Simulation summary

B2GP-PLYP-D3(BJ)//ωB97X-D3(BJ) gives gaseous TeHMe (name: hydrido(methyl)tellurium) (remark: not checked against measurements) a vertical IE of 8.31 eV and an ionization energy (adiabatic) of 8.29 eV.
rev-vdW-DF2 gives the elementary step NH3* + Cl* → NH2* + HCl* on TiSi(210) with Si termination (b < c < a setting) (remark: not checked against measurements) a ΔEr (each adsorbed species calculated separately) of 1.46 eV.
r2SCAN on r2SCAN+rVV10 geometries predicts that an N atom (in C8H23HfN4; bonded to H, N and Hf; accepting an H bond from O) of the adsorbed product of the step O-Hf(NEtMe)3* + Me2NNH2 → O-Hf(NEtMe)2(NHNMe2)* + HNEtMe (earlier: Hf(NEtMe)4 binds at O-H and loses NEtMe as HNEtMe) on α-cristobalite SiO2(101) with 4.9 single silanols per nm² (coverage 0.61 per nm²) (remark: the product may have lower forms) has a N Bader charge (ground state) of -0.94 e, a Q_Bader of N (final state, incl. core-hole charge) of -0.94 e and an adsorbate's uptake of Bader electrons in response to core ionisation (overstates the charge transfer) of 0.14.
RPBE gives an adsorbed Cu monomer on Ru(0001) stretched biaxially by 1.5% (remark: not checked against measurements) a hopping barrier along the easiest diffusion direction of 0.108 eV.
r2SCAN+rVV10 gives HfO2:Lu,Nb (12.5 and 12.5 cat%, respectively) in the monoclinic P21/c phase (stress-free, one quasi-random Hf24Lu4Nb4O64 cell) a β angle of 99.2 degrees and a V per cation of 34.35 Å^3.
r2SCAN+rVV10 gives the band of the bend of GeH bonded to Ge and two Si (4 modes per cell) on Si0.5Ge0.5(100), with OH on each dimer's Si and H on its Ge, on alternate sides of the row (1.2 nm² cell) (remark: one random arrangement of the alloy) an intensity-weighted band centre (harmonic) of 564 cm⁻¹ and a harmonic freq. (deuterated, H → D) of 403 cm⁻¹.
r2SCAN ΔSCF on r2SCAN+rVV10 geometries gives a surface O atom (bonded to 2 H and In; donating an H bond to Cl, donating an H bond to O; 0.3 Å above the adsorbate-free surface's top heavy atom) beside intact adsorbed HfCl4 on amorphous InGaZnO4 with a surface OH density of 6.9 nm⁻² (coverage 0.86 per nm²) (remark: its lab check passed, but had no case like this; one small patch, and a learned potential made the glass; the surface is metastable, as it has a lower form; a bond of the surface opens) an O 1s binding energy (referenced to the vacuum level of the adsorbate-free surface, calibrated to one measured line) of 537.77 eV, an O 1s CLS relative to the substrate component of 3.22 eV, an initial-state contribution to the substrate-referenced oxygen 1s binding-energy shift of 1.48 eV and a ΔBE_final(O 1s) vs. substrate peak of 1.74 eV.
ωB97M-V//PBE0-D3(BJ) gives gaseous Sn(tfac)2 (tfac: trifluoroacetylacetonato) a spin multiplicity of the ground state of 1.
r2SCAN+rVV10 gives trimethylaluminium adsorbed on a full inhibitor layer of (dimethylamino)trimethylsilane (bound by SiMe3(NMe2) → SiC5H14N* + ½ H2; 2.0 per nm²), less one molecule per cell, on bare W(110) slab (1.48 nm² cell) a shortest adsorbate–surface Al–W distance (Al of the adsorbate, W of the surface) of 2.70 Å, a height of the precursor's Al relative to the undisturbed layer's topmost non-H atom of -2.6 Å and a Bader net charge of the adsorbate of -0.07 e.
r2SCAN meta-GGA gives a Zn atom (neighbours O at 1.88, 1.93 and 1.99 Å; H at 1.61 Å; nearest metal In at 2.94 Å; 1.61 Å from the defect) at interstitial H (charge 0; as H on metal; nearest metals Zn at 1.6 Å, Zn at 1.7 Å, Zn at 1.9 Å, Zn at 3.2 Å and Zn at 3.2 Å) in amorphous In-Ga-Zn oxide (In:Ga:Zn = 2:1:3) (remark: a learned potential made the glass; the structure isn't a minimum in HSE06; the isotropic part lacks core polarization; this form is never the stable one in HSE06) a ⁶⁷Zn isotropic hf coupling of 30.0 MHz, a smallest-magnitude ⁶⁷Zn A-tensor principal component of 19.1 MHz, an intermediate-magnitude principal value of the ⁶⁷Zn hyperfine tensor of 22.2 MHz and a largest-magnitude principal component of the zinc-67 hyperfine interaction of 48.8 MHz.
LAK on r2SCAN geometries gives an In atom (neighbours O at 2.05, 2.11, 2.13, 2.13, 2.16 and 2.39 Å; nearest metal Ga at 3.10 Å; 4.7 Å from the defect) at an O vacancy holding one H (charge 0; as H on metal; the missing O was bonded to 2 In and 1 Ga; nearest metals Ga at 1.8 Å, In at 2.2 Å, In at 2.3 Å, Ga at 3.0 Å and Ga at 3.4 Å) in amorphous In-Ga oxide (In:Ga = 1:2) (remark: a learned potential made the glass; this form is never the stable one in HSE06) a s-channel spin population in the atom's projector augmented-wave sphere of 0.002 electrons, a p component of the local spin magnetization in the PAW sphere of 0.001 electrons and an on-site d spin population (PAW sphere) of 0.001 electrons.
HSE06 on r2SCAN+rVV10 geometries predicts that polar o-Hf0.5Zr0.5O2 with 6.25% of the cations replaced by Sc and 1.56% of the O sites left vacant as compensation ((001) film at +2% biaxial strain, one quasi-random Hf15Zr15Sc2O63 cell) (remark: not checked against measurements) has a calculated VBM–CBM gap (counting any defect levels) of 5.0 eV.
ωB97M-V//ωB97X-D3(BJ) predicts that gaseous CoS2 (name: cobalt disulfide) (remark: not checked against measurements; a ground state's spin is unsure) has a vertical IE of 9.22 eV, an adiabatic ionization energy (AIE) including structural rearrangement of the cation of 6.86 eV, an EA_v of 3.23 eV, an EA_ad of 3.33 eV and a negative-ion vertical detachment energy of 3.42 eV.
transition-state theory on r2SCAN+rVV10 (no better than guessing on published processes) gives the initial uptake of MoOF4 with no inhibitor on Cu2O(100) (native Cu oxide model, 5.6 bridging OH/nm²) vs. a-SiO2 (4.1 OH/nm²) (precursor at 10 Pa) (remark: this method missed its lab check on sticking probabilities; first steps on ideal surfaces, not a film's selectivity; one patch of a glass that a learned potential made; the slab has a lower form; this approach missed its lab check on selectivity) a decades of uptake selectivity, oxidised Cu over SiO2, at 250 °C of 0.0, a decades of uptake selectivity, oxidised Cu over SiO2, at 400 °C of 0.5 and a decades of uptake selectivity, oxidised Cu over SiO2, at 550 °C of 1.1.
r2SCAN meta-GGA predicts that an O atom (bonded to 2 In and 1 Ga; 3.27 Å from the defect) at interstitial H (charge +1; as a hydroxyl; nearest metals In at 2.6 Å, Ga at 2.6 Å, In at 2.7 Å, Ga at 2.8 Å and In at 2.8 Å) in amorphous oxide with a metal composition of In:Ga:Zn = 2:1:1 (remark: such values missed their lab check; a learned potential made the glass) has a ¹⁷O QCC (C_Q) of 3.46 MHz and a η (EFG) of 0.70.
LAK on r2SCAN geometries gives an O atom (bonded to 4 In at 2.09 to 2.21 Å) in amorphous oxide of In and Zn in the atomic ratio 5:1 (defect-free, quenched sample 2) (remark: such values missed their lab check; a learned potential made the glass) a ¹⁷O QCC (C_Q) of 2.20 MHz.